crystal  space group  system  method  remark  result
Al$_2$CuNi$_3$  P3m1, #156  -  r2SCAN  -  mean atomic volume 12.0 Å³ per atom
TiGeO$_4$  P2/c, #13  on the lattice of SnGeO4  PBEsol+DMFT  -  max. long-lived d moment (PM state) 0.000 μB; highest instantaneous on-site magnetic moment of the d electrons 1.141 μB
In$_4$ZnPd  P4/mmm, #123  -  HSE06  doubtful: it includes the strain energy of another functional's geometry  formation energy -0.27 eV/atom
ZrAg$_3$Y$_3$Te$_8$  R-3m, #166  on the lattice of Y3In3ZrTe8  HSE06  -  theoretical min. direct gap 1.134 eV
In$_3$PdRh$_2$Mg$_3$  P-62m, #189  -  PBEsol  -  mean atomic volume 17.4 Å³ per atom
Y$_2$InScN$_4$  Cm, #8  -  HSE06  -  theoretical energy band gap 2.01 eV
Ag$_2$RbFrTe$_2$  P-3m1, #164  at 4.5 GPa  r2SCAN  -  theoretical energy band gap 1.15 eV
Sn5Ge4Si  Imm2  at 2 GPa  PET-OMat-S (machine-learned potential)  without LO-TO splitting  highest optical phonon frequency at Γ 330 cm^-1